Computed values

Q: What does DFT-HSE06 give for Cl_Se in rhombohedral CuAlP2Se6 (R3, no. 146) (9b site (0.01, 0.35, 0.15)) (remark: further charges may be stable)?
A: The (1+/1−) CTL above the VBM is 0.97 eV and the (1+/1−) CTL below the CBM is 1.29 eV.

Task: estimate the DFT-HSE06 result for the N_i–Si_Hf center in monoclinic HfO2 (P21/c, no. 14).
Answer: (1+/1−) CTL above the VBM 2.64 eV and (1+/1−) CTL below the CBM 3.05 eV

Task: estimate the DFT-r2SCAN result for a vacancy of O next to a vacancy of O in InGaZnO4 (P2/m) (an ordered alloy).
Answer: (2+/0) CTL above the VBM 1.82 eV

Task: estimate the r2SCAN with HSE06 band edges result for Li_Ca in orthorhombic CaB4O7 (Pmn21, no. 31) (remark: further charges may be stable).
Answer: (0/1−) CTL above the VBM 1.66 eV and (0/1−) CTL below the CBM 6.93 eV

Q: What does r2SCAN with HSE06 band edges give for interstitial O in Bi2W2O9 (Pbcn) (remark: further charges may be stable)?
A: The (2+/1+) CTL above the VBM is 0.74 eV, the (2+/1+) CTL below the CBM is 2.83 eV, the (1+/0) CTL above the VBM is 1.17 eV, the (1+/0) CTL below the CBM is 2.40 eV, the (0/2−) CTL above the VBM is 2.08 eV and the (0/2−) CTL below the CBM is 1.49 eV.

Q: What does DFT-HSE06 give for Se_As in rhombohedral strontium calcium arsenide SrCa8As6 (R-3, no. 148) (remark: further charges may be stable)?
A: The (1+/0) CTL above the VBM is 1.99 eV and the (1+/0) CTL below the CBM is 0.06 eV.

Q: What does DFT-HSE06 give for N_O in orthorhombic praseodymium indium oxide PrInO3 (Pnma, no. 62) (8d: 0.2, 0.56, 0.69) (remark: 4f levels left out)?
A: The (0/1−) CTL above the VBM is 1.82 eV and the (0/1−) CTL below the CBM is 2.38 eV.

Q: What does DFT-HSE06 give for C_P in cubic ordered In0.875Ga0.125P (F-43m, no. 216) (on the 16e position, fractional coordinates 0.88, 0.88, 0.88)?
A: The (0/1−) CTL above the VBM is 0.05 eV and the (0/1−) CTL below the CBM is 1.36 eV.

Q: What does r2SCAN+rVV10 with HSE06 band edges give for Mn on Ta's site in Tl3Cu3Ta2S8 (C2) (remark: further charges may be stable)?
A: The (2−/3−) CTL above the VBM is 1.74 eV and the (2−/3−) CTL below the CBM is 0.88 eV.

Task: estimate the DD-RSH-CAM result for H_i in rhombohedral perovskite BiAlO3.
Answer: (1+/1−) CTL above the VBM 4.38 eV and (1+/1−) CTL below the CBM 0.31 eV

Task: estimate the r2SCAN with HSE06 band edges result for La on Sr's site in Sr5Ti2N6 (C2/c) (site 8f at 0.16 0.38 0.72) (remark: further charges may be stable).
Answer: (1+/0) CTL above the VBM 2.23 eV and (1+/0) CTL below the CBM 0.36 eV

Task: estimate the r2SCAN with HSE06 band edges result for Va_B in rhombohedral Sr6ScAl(BO3)6 (R-3, no. 148).
Answer: (1−/2−) CTL above the VBM 3.28 eV, (1−/2−) CTL below the CBM 3.61 eV, (2−/3−) CTL above the VBM 3.28 eV and (2−/3−) CTL below the CBM 3.61 eV

Q: What does r2SCAN with HSE06 band edges give for H_i in stannite Cu2BeSnS4 (remark: further charges may be stable)?
A: The (1+/1−) CTL above the VBM is 0.90 eV and the (1+/1−) CTL below the CBM is 0.26 eV.

Q: What does r2SCAN with HSE06 band edges give for Lu on Cu's site in SrLuCuS3 (Cmcm) (remark: further charges may be stable)?
A: The (2+/1+) CTL above the VBM is 2.12 eV, the (2+/1+) CTL below the CBM is 0.15 eV, the (1+/0) CTL above the VBM is 2.23 eV and the (1+/0) CTL below the CBM is 0.04 eV.

Q: What does DFT-HSE06 give for C on O's site in BaTa2O6 (P-31m) (remark: further charges may be stable)?
A: The (4+/2+) CTL above the VBM is 1.99 eV, the (4+/2+) CTL below the CBM is 3.94 eV, the (2+/1+) CTL above the VBM is 2.63 eV, the (2+/1+) CTL below the CBM is 3.30 eV, the (1+/2−) CTL above the VBM is 3.22 eV and the (1+/2−) CTL below the CBM is 2.71 eV.

Q: What does DFT-HSE06 give for Va_Hg in orthorhombic barium mercury selenide BaHgSe2 (Pmc21, no. 26) (2b site (0.5, 0.14, 0.51))?
A: The (2+/0) CTL above the VBM is 0.64 eV, the (2+/0) CTL below the CBM is 0.93 eV, the (0/2−) CTL above the VBM is 0.72 eV and the (0/2−) CTL below the CBM is 0.84 eV.

Q: What does r2SCAN with HSE06 band edges give for Li on Mg's site in MgSeO4 (Pnma)?
A: The (0/1−) CTL above the VBM is 1.76 eV and the (0/1−) CTL below the CBM is 3.86 eV.

Task: estimate the DFT-HSE06 result for Va_O in tetragonal barium lanthanum indium oxide BaLa2In2O7 (P42/mnm, no. 136) (Wyckoff position 8j (0.31, 0.31, 0.29)) (remark: further charges may be stable).
Answer: (2+/1+) CTL above the VBM 2.88 eV, (2+/1+) CTL below the CBM 1.20 eV, (1+/0) CTL above the VBM 3.33 eV and (1+/0) CTL below the CBM 0.76 eV

Q: What does DD-RSH-CAM give for S_P in orthorhombic InSiP3 (Pnma, no. 62) (Wyckoff position 4c at (0.13, 0.25, 0.1))?
A: The (1+/0) CTL above the VBM is 0.45 eV and the (1+/0) CTL below the CBM is 0.01 eV.

Q: What does r2SCAN with HSE06 band edges give for Va_O in hexagonal strontium aluminum oxide SrAl2O4 (P63, no. 173) (Wyckoff position 6c at (0.09, 0.37, 0.51)) (remark: further charges may be stable)?
A: The (2+/0) CTL above the VBM is 3.56 eV and the (2+/0) CTL below the CBM is 2.27 eV.

Q: What does DFT-HSE06 give for C_O in cubic copper oxide Cu2O (Pn-3m, no. 224)?
A: The (1+/0) CTL above the VBM is 0.10 eV, the (1+/0) CTL below the CBM is 1.93 eV, the (0/1−) CTL above the VBM is 0.89 eV, the (0/1−) CTL below the CBM is 1.13 eV, the (1−/2−) CTL above the VBM is 1.78 eV and the (1−/2−) CTL below the CBM is 0.25 eV.

Task: estimate the r2SCAN with HSE06 band edges result for Sm_Ca in orthorhombic calcium titanium oxide Ca2TiO4 (Pnma, no. 62) (Wyckoff position 4c at (0.22, 0.25, 0.49)) (remark: further charges may be stable; 4f levels left out).
Answer: (1+/0) CTL above the VBM 4.45 eV and (1+/0) CTL below the CBM 1.38 eV

Q: What does r2SCAN with HSE06 band edges give for Ta_i in wolframite-type ScTaO4?
A: The (1−/2−) CTL above the VBM is 5.24 eV, the (1−/2−) CTL below the CBM is 0.57 eV, the (2−/3−) CTL above the VBM is 5.35 eV and the (2−/3−) CTL below the CBM is 0.45 eV.

Task: estimate the DFT-HSE06 result for Fe on Ti's site in tetragonal SrTiO3 (I4/mcm) (remark: sensitive to the host's soft mode; the perfect host can distort, which the reference lacks).
Answer: (1+/1−) CTL above the VBM 0.85 eV, (1+/1−) CTL below the CBM 2.54 eV, (1−/2−) CTL above the VBM 3.15 eV and (1−/2−) CTL below the CBM 0.23 eV